- Ta(NtBu)(NEt2)3 adsorbed on hydroxylated β-Ga2O3(010), with 5.8 terminal OH and 5.8 bridging OH per nm², coverage 0.49 per nm², intact: r²SCAN+rVV10 in VASP (remark: not checked against measurements; at best metastable, as a reacted form is lower in r2SCAN+rVV10) adsorption energy, defined as E(adsorbate/surface) − E(surface) − E(free adsorbate) -1.50 eV
- hydroxylated In2O3 (bixbyite) (111), 3.4 bridging OH/nm^2, reaction OH* + EtSH → SEt* + H2O (surface group's replacement), 1.78 nm² cell: RPBE//r²SCAN+rVV10 (remark: not checked against measurements; a barrierless path may exist; a higher saddle may lie on the way; the saddle covers only a later part of the step; the saddle covers only part of the step) Ea,rev (from adsorbed products) 0.65 eV
- wurtzite AlN (P63mc), zirconium-nitrogen pair (Zr_Al–N_i), in its lowest form at each charge: DD-r²SCAN (remark: not checked against measurements) relaxation volume of the defect with charge 0 17.4 Å³, dE_f/dε for biaxial strain in the (001) plane, tension positive, q = 0 -548 meV/%, rate of change of the formation energy with uniaxial-stress tensile strain along [100], q = 0, lowest value over orientations -202 meV/%, strain derivative of the defect formation energy for uniaxial stress along [100] (tensile strain positive), charge state 0, maximum over defect orientations -192 meV/%
- O vacancy capturing one H in amorphous In-Sn-O (In:Sn = 5:1): HISS (remark: a learned potential made the glass; not checked against measurements; some of its traps are shallow in r2SCAN, and may ionise in a larger cell; leaves out sites that trap nothing; at some sites another trap is over 1 eV lower) standard deviation of the ε(+1/-1) transition level across defect sites 0.41 eV, σ[ε(+1/-1)] over sites, any downhill hops included for each charge state 0.49 eV